Calculated properties

We ran PBEsol on a neutral O vacancy (next to 1 Ru) in LiBa3Ru2O9 in P-3m1 (supercell size: 30 atoms, reference: pure elements) and found that its energy of formation is 2.9 eV.
We ran PBEsol on LiBaBiI5Cl in P1 and found that its isotropic aggregate VS is 1.074 km s⁻¹ and its Debye temperature ΘD from the average sound velocity is 105.7 K.
When neutral interstitial As in AuAsTe in Pnma (supercell size: 24 atoms, reference: pure elements) is calculated with HSE06 (remark: doubtful: it includes the strain energy of another functional's geometry), the energy of formation is 1.4 eV.
We ran r2SCAN on the Y3PSb2 (100) surface in I4/mmm (film thickness 8.4 Å) and found that its E_vac − EF is 3.8 eV.